* Mg2NbO3 (C2/m): LAK (remark: doubtful: it includes the strain energy of another functional's geometry) ΔE_f -2.32 eV/atom
* In2BiO5 (C2/c): AM05 (remark: doubtful: it includes the strain energy of another functional's geometry) ΔE_f -1.25 eV/atom
* Ti2Sn3S4Se6 (P3m1): r2SCAN+D3(BJ) ΔE_f -0.82 eV/atom
* LuInOSe2 (P4/nmm): PBEsol+D3(BJ) ΔE_f -1.82 eV/atom
* W3ZrS6Te2 (Imm2): r2SCAN (remark: doubtful: it includes the strain energy of another functional's geometry) ΔE_f -0.82 eV/atom
* SbAl2NAs2 (Imm2): r2SCAN ΔE_f -0.17 eV/atom
* Co4Ta2Si3Ge (Amm2): PBEsol ΔE_f -0.46 eV/atom
* Pb2HFBr2 (P-4m2): MS2 ΔE_f -1.01 eV/atom
* Ta7Ag6 (R-3m): PBEsol ΔE_f 0.39 eV/atom
* LaMnNP (P4/nmm), FM: HSE06 (remark: doubtful) ΔE_f -0.97 eV/atom
* Nb3C2 (Cmcm): HSE06 ΔE_f -0.58 eV/atom
* Ag2I4BrCl (Pm): LDA (remark: doubtful: it includes the strain energy of another functional's geometry) ΔE_f -0.47 eV/atom
* Cu3In2Sb (Amm2): SevenNet-0 (machine-learned potential) ΔE_f 0.12 eV/atom
* Zr6AgZn (Pm-3): PET-OMat-S (machine-learned potential) ΔE_f -0.08 eV/atom
* Ag3Rh3Cu6Al4 (Cm): LDA (remark: doubtful: it includes the strain energy of another functional's geometry) ΔE_f -0.29 eV/atom
* Fe3Zn (Fm-3m): r2SCAN ΔE_f 0.04 eV/atom
* Sc2B3N5 (I-4m2): MACE-MPA-0 (machine-learned potential) ΔE_f -0.91 eV/atom
* WTa2VC3 (R3m): r2SCAN ΔE_f -0.48 eV/atom
* V6GaRh (Pm-3): PBEsol ΔE_f -0.29 eV/atom
* YTiNbIr2 (I-4m2): r2SCAN ΔE_f -0.81 eV/atom
* TiCrP8 (C2): PET-OMat-S (machine-learned potential) ΔE_f -0.34 eV/atom
* GaMnRh2 (P4/mmm): PBEsol ΔE_f -0.47 eV/atom
* CaAu4P2 (R-3m): HSE06 (remark: doubtful: it includes the strain energy of another functional's geometry) ΔE_f -0.24 eV/atom
* CsRbV2N4 (F-43m): BLYP ΔE_f -0.85 eV/atom